Calculated properties

Formula, Symmetry, System, measured, Functional, Remark, Electron work function [eV]
rhombohedral manganese mercury selenide (MnHgSe2), R-3m, "(11-20) surface, 8.4 Å thick layer", -, GGA-PBEsol, -, 5.0
BeCu, Pm-3m, "(110) surface, 15.1 Å film", -, r2SCAN+D4, -, 5.1
hexagonal Hf2CBi, P63/mmc, "(11-20) surface, 3.4 Å thick layer", -, GGA-PBEsol, -, 4.1
SrRh2Ga2, Fddd, "(010) surface, 7.8 Å film", -, r²SCAN, -, 3.9
hexagonal scandium zirconium oxide (Sc2ZrO), P63/mmc, "(11-20) surface, 7.9 Å thick layer", -, HISS, -, 3.3
Nb4GaSb2, I4/mcm, "(101) surface, 8.9 Å film", -, HISS, -, 4.1
rhombohedral MgLaAu4Zn2 intermetallic, R-3m, "(10-10) surface, 6.4 Å thick layer", -, r²SCAN, -, 3.8
hexagonal BaGeAs, P-6m2, "(11-20) surface, 4.6 Å thick layer", -, LDA, -, 3.4
tetragonal hafnium manganese phosphide (HfMn4P2), P42/mnm, "(001) surface, 9.0 Å thick layer", -, r²SCAN, -, 4.4
tetragonal Co3Ga2 intermetallic, P4/mmm, "(110) surface, 4.0 Å thick layer", -, HSE03, "doubtful: the cells may be in different spin or electronic states, so their differences needn't come from the stated change", 4.4
Cs2BiF6, Fm-3m, "(111) surface, 10.7 Å film", -, mBEEF, -, 5.9
hexagonal HfN (hafnium nitride), P63/mmc, "(11-20) surface, 7.9 Å thick layer", HfN (Fm-3m): work function 3.7 eV, r2SCAN+SOC, -, 3.7
strontium cobalt platinum oxide (Sr2CoPtO6), -, "(100) slab, slab thickness of about 8 Å", -, r²SCAN, doubtful, 5.5
cubic titanium nickel antimonide (TiNiSb), F-43m, "(110) surface, 6.2 Å thick layer", -, vdW-DF-C09, -, 4.1
hexagonal Pd6Ge2As, P-62m, "(10-10) surface, 17.8 Å thick layer", -, rMS-RPBEl, -, 4.5
tetragonal SrCa2Zn3 intermetallic, P4/mmm, "(110) surface, 5.2 Å thick layer", -, r²SCAN, -, 2.9